DFT results

cubic BaOsO₃, under an applied pressure of 4 GPa / BEEF-vdW / volume: 13.2 Å³ per atom